[DFT (PBEsol)] ruthenium (space group P6_3/mmc), foreign Au atom on the (0001) crystal face, unreconstructed vicinal (01-19) surface, alternating A and B steps, mean terrace width 10.5 Å, Au substituting for a surface Ru atom at the foot of the close-packed B step (triangular microfacet), one Au per 8.1 Å of step length: height above the unrelaxed step edge = -1.96 Å, offset from the unrelaxed step edge towards the lower terrace = 0.89 Å, shortest Au-Ru distance = 2.65 Å
[DFT (PBEsol)] Pd (space group Fm-3m), solute Cd on the (111) surface, unreconstructed, with the B step (close-packed, with a triangular microfacet), on the vicinal (332) surface with terraces 12.7 Å wide, one Cd per 8.2 Å of step, with Cd in place of a step-edge Pd atom: height above the unrelaxed step edge = 0.08 Å, offset from the unrelaxed step edge towards the lower terrace = 0.00 Å, shortest Cd-Pd distance = 2.76 Å
[DFT (PBEsol)] nickel (space group Fm-3m), foreign Cd atom on the (100) crystal face, Cd atom adsorbed at the step, Cd–Cd spacing 7.3 Å along it, steps running along [011] between 11.0 Å terraces on non-reconstructed vicinal (9 -1 1): height above the unrelaxed step edge = 0.26 Å, offset from the unrelaxed step edge towards the lower terrace = 2.50 Å, shortest Cd-Ni distance = 2.61 Å
[DFT (PBEsol)] copper (space group Fm-3m), foreign Ag atom on the (111) crystal face, unreconstructed stepped (332) surface, 11.7 Å wide terraces, close-packed B steps with triangular microfacets, one step-edge Cu replaced by Ag every 7.6 Å along the edge: height above the unrelaxed step edge = 0.09 Å, offset from the unrelaxed step edge towards the lower terrace = 0.07 Å, shortest Ag-Cu distance = 2.59 Å
[DFT (PBEsol)] molybdenum (space group Im-3m), foreign Mn atom on the (110) crystal face, stepped (5 4 -1) surface without reconstruction, 11.5 Å terraces, steps parallel to [1-11], one step-edge Mo replaced by Mn every 8.1 Å along the step: height above the unrelaxed step edge = -0.23 Å, offset from the unrelaxed step edge towards the lower terrace = -0.13 Å, shortest Mn-Mo distance = 2.48 Å